surface reaction SiCl2I(ads) → SiCl2(ads) + I(ads) on C49-TiSi2(021) with Si termination (lattice parameters a < c < b) / harmonic transition-state theory on RPBE//rev-vdW-DF2 (remark: the surface itself rearranges; a bond is so stretched that an adsorbate may be little more than its pieces) / log10(kf/s⁻¹) at 200 °C: 12.1 / log10(kf/s⁻¹) at 300 °C: 12.3 / log10(kf/s⁻¹) at 400 °C: 12.5
surface reaction RhF6(ads) + Al(ads) → RhF5(ads) + AlF(ads) on Rh(111) / harmonic transition-state theory on r2SCAN+rVV10//rev-vdW-DF2 (remark: the same calculation in rev-vdW-DF2 missed its lab check on barriers; the energy of spin polarization is rev-vdW-DF2's; the barrier may be too low, as DFT didn't follow the whole path; a lower minimum lies just before the saddle; the slab's lower magnetic state isn't used) / log10 of the forward rate constant in site⁻¹ s⁻¹ at 200 °C and unit coverages: 12.0 / log10 of the forward rate constant in site⁻¹ s⁻¹ at 300 °C and unit coverages: 12.1 / log10 of the forward rate constant in site⁻¹ s⁻¹ at 400 °C and unit coverages: 12.2
loss of one Cl atom from adsorbed SiClI to the surface, forming SiI* and Cl*, on Si-terminated NiSi2(111) / harmonic transition-state theory on optB88-vdW//rev-vdW-DF2 (remark: the same calculation in rev-vdW-DF2 missed its lab check on barriers) / log10(kf/s⁻¹) at 200 °C: 10.2 / log10(kf/s⁻¹) at 300 °C: 10.6 / log10(kf/s⁻¹) at 400 °C: 10.9 / log10 of the reverse rate constant in s⁻¹ at 300 °C, per site at unit coverages: 7.4
reaction Ir(cod)(Cp)* → Ir(cod)* + (Cp)* on Ir(111), cod: 1,5-cyclooctadiene / harmonic transition-state theory on rev-vdW-DF2 (remark: this method missed its lab check on barriers; the saddle is mainly another motion than the bond's breaking) / log10(kf/s⁻¹) at 200 °C: 2.4 / log10(kf/s⁻¹) at 300 °C: 4.4 / log10(kf/s⁻¹) at 400 °C: 5.9 / log10 of the reverse rate constant in s⁻¹ at 300 °C, per site at unit coverages: -20.2 / log10 of the reactive sticking probability at 300 °C: -2.8
H-transfer step from adsorbed CHCHCHCHC to the Ru(10-11) surface, CHCHCHCHC* → CHCCHCHC* + H* / harmonic transition-state theory on optB88-vdW//rev-vdW-DF2 (remark: the same calculation in rev-vdW-DF2 missed its lab check on barriers; the saddle is mainly another motion than the bond's breaking) / log10(kf/s⁻¹) at 200 °C: 4.9 / log10(kf/s⁻¹) at 300 °C: 6.3 / log10(kf/s⁻¹) at 400 °C: 7.3 / log10 of the reverse rate constant in s⁻¹ at 300 °C, per site at unit coverages: 4.6
reaction Ru(C6H6)(chd)* → Ru(chd)* + C6H6* on Ru/Si-terminated CsCl-type RuSi(110), chd: 1,3-cyclohexadiene / harmonic transition-state theory on optB88-vdW//rev-vdW-DF2 (remark: the same calculation in rev-vdW-DF2 missed its lab check on barriers; only an estimate, as no saddle converged) / log10(kf/s⁻¹) at 200 °C: -9.2 / log10(kf/s⁻¹) at 300 °C: -5.3 / log10(kf/s⁻¹) at 400 °C: -2.6 / log10 of the reverse rate constant in s⁻¹ at 300 °C, per site at unit coverages: -17.4 / log10 of the reactive sticking probability at 300 °C: -15.2
CH3C(CH)CH2* → CH2C(CH)CH2* + H* on Al/Ir-terminated IrAl(110) / harmonic transition-state theory on rev-vdW-DF2 (remark: this method missed its lab check on barriers) / log10(kf/s⁻¹) at 200 °C: 4.8 / log10(kf/s⁻¹) at 300 °C: 6.1 / log10(kf/s⁻¹) at 400 °C: 7.1 / log10 of the reverse rate constant in s⁻¹ at 300 °C, per site at unit coverages: 8.3
reaction MoCp(CO)2(NO)* → MoCp(CO)2* + NO* on Mo(110) precovered with 1.7 (Cp) per nm², 1.75 nm² cell / harmonic transition-state theory on RPBE//rev-vdW-DF2 (remark: an adsorbed state may be short-lived; it may split as it lands; the barrier may be too high, as the path starts above the reactants' lowest state; may be too fast, as any rise to the separated fragments isn't counted) / log10(kf/s⁻¹) at 200 °C: 5.5 / log10(kf/s⁻¹) at 300 °C: 6.8 / log10(kf/s⁻¹) at 400 °C: 7.7
the reaction Al(CH3)3* + Ti(CH3)Cl3* → Al(CH3)3Cl* + Ti(CH3)Cl2* on Al-terminated γ-TiAl(110) / harmonic transition-state theory on r2SCAN+rVV10//rev-vdW-DF2 (remark: the same calculation in rev-vdW-DF2 missed its lab check on barriers; close to its periodic image, so may depend on the cell's size; only an estimate, as no saddle converged; the slab's lower magnetic state isn't used; further bonds break past the saddle) / log10 of the forward rate constant in site⁻¹ s⁻¹ at 200 °C and unit coverages: -2.2 / log10 of the forward rate constant in site⁻¹ s⁻¹ at 300 °C and unit coverages: 0.3 / log10 of the forward rate constant in site⁻¹ s⁻¹ at 400 °C and unit coverages: 2.1
the reaction Al(C2H5)3Cl* → Al(C2H5)3* + Cl* on Al-terminated Al3Ta(110) / harmonic transition-state theory on RPBE//rev-vdW-DF2 (remark: the barrier may be too low, as DFT didn't follow the whole path) / log10(kf/s⁻¹) at 200 °C: 9.0 / log10(kf/s⁻¹) at 300 °C: 9.8 / log10(kf/s⁻¹) at 400 °C: 10.3 / log10 of the reverse rate constant in s⁻¹ at 300 °C, per site at unit coverages: 11.7
reaction NiCp2* → Ni(Cp)* + (Cp)* on Ni/Si-terminated NiSi(111) / harmonic transition-state theory on optB88-vdW//rev-vdW-DF2 (remark: the same calculation in rev-vdW-DF2 missed its lab check on barriers; the saddle has no imaginary mode on a rigid slab; the saddle is mainly another motion than the bond's breaking) / log10(kf/s⁻¹) at 200 °C: -0.7 / log10(kf/s⁻¹) at 300 °C: 1.7 / log10(kf/s⁻¹) at 400 °C: 3.4 / log10 of the reverse rate constant in s⁻¹ at 300 °C, per site at unit coverages: -20.2 / log10 of the reactive sticking probability at 300 °C: -1.0
the reaction Al(CH3CH(CH2)CH3)Cl* → Al(CH3CH(CH2)CH3)* + Cl* on Al/Ni-terminated NiAl(110) / harmonic transition-state theory on rev-vdW-DF2 (remark: this method missed its lab check on barriers; no saddle was found on the path) / log10(kf/s⁻¹) at 200 °C: 8.3 / log10(kf/s⁻¹) at 300 °C: 9.2 / log10(kf/s⁻¹) at 400 °C: 9.9 / log10 of the reverse rate constant in s⁻¹ at 300 °C, per site at unit coverages: 13.1